First-principles data

Compound, Symmetry, System, Method, Remark, Result
a-GaZnO (Ga:Zn = 1:1), -, "Zn atom (bonded to 4 O; 3.95 Å from the defect) at interstitial H (charge +1; as a hydroxyl; nearest metals Zn at 2.4 Å, Zn at 2.4 Å, Zn at 2.6 Å, Ga at 2.7 Å and Zn at 2.7 Å)", LAK on r2SCAN geometries, such values missed their lab check; a learned potential made the glass; includes a lasting rearrangement of the glass, quadrupole coupling C_Q of ⁶⁷Zn 24.9 MHz
dissociative ionization of gaseous Co(CO)2(NO)(NH3) to Co(CO)2(NH3)⁺ + NO + 2e⁻ by electron impact, -, -, CCSD(T)//ωB97X-D3(BJ), not checked against measurements; a large triples correction, thermochemical threshold energy at 0 K 8.20 eV
an intermediate of the gas-phase insertion Ru(CH3)Cp(CO)2 + SiF2 → Ru(SiF2CH3)Cp(CO)2, -, "singlet, with both the old and the new bonds", ωB97X-D3(BJ) (ωB97X-V for some structures), -, entropy at 298 K and 1 bar relative to the separated reactants -159.1 J/(mol K)
Ti substituting for Ni at the Σ3 (111)[1-10] symmetric tilt grain boundary in fluorite NiSi2, -, one solute atom per 0.88 nm², RPBE, "not checked against measurements; a lower, rearranged form isn't counted", Rice-Wang change in the work of separation per solute atom (negative if embrittling) (solute at its most stable site on either fracture surface) 0.88 eV
P at the symmetric Σ5 (310)[001] tilt GB in W (bcc), -, "interstitial, 1.26 solute atoms per nm²", PBEsol + Landauer transport, the same calculation in r2SCAN missed its lab check on pure metals' clean boundaries; may not be converged, specific resistance added to the clean boundary's 0.040 fΩ m²; specific resistance 1.07 fΩ m²; mean electron reflection probability 50.4 %; Landauer conductance per area 0.4716 ×10¹⁵ S/m²
monoclinic HfO2, P21/c, "W-for-Hf substitution complexed with a Sn-for-Hf substitution, charge +2, atom: W with 7 O at 1.87 to 2.23 Å, part of the defect", r2SCAN ΔSCF, "such values missed their lab check, which had only other elements", core-level W 4f binding-energy shift (relative to W on Hf's site at charge +2) -0.12 eV; initial-state part of the W 4f shift (relative to W on Hf's site at charge +2) -0.14 eV; final-state (screening) part of the W 4f shift (relative to W on Hf's site at charge +2) 0.02 eV
N2 adsorbed on bare Al(111), -, "coverage 0.91 per nm², intact", vdW-DF2, the same calculation in r2SCAN+rVV10 missed its lab check, adsorption energy (negative if bound) -0.10 eV
otherwise H-terminated 4H-SiC(11-20), -, "band of the Si-H stretch of SiH bonded to three C (the higher in wavenumber of 2 such; 2 modes per cell) beside the reacting site before the step SiH4(g) → SiH3* + H* (at two bonded surface atoms (bare Si and bare C)), 1.1 nm² cell", rev-vdW-DF2, not checked against measurements, "infrared intensity (per cell, field normal to the surface) 39 km/mol"